DFT results

LiY4Mg3 (Pmmm), start: r²SCAN by G0W0@r2SCAN -> excited-electron lifetime at 2 eV from one-shot GW 3.4 fs, inelastic mean free path of electrons at 2 eV from one-shot GW 1.1 nm, inelastic lifetime τ of 2 eV holes in the G0W0 approximation 1.7 fs, hole IMFP at 2 eV (G0W0) 0.8 nm, inelastic mean free path of electrons at 5 eV from one-shot GW 0.3 nm
Ba2CaBi2 (Cmc21) by G0W0 with spin-orbit coupling -> calculated band gap Eg 1.34 eV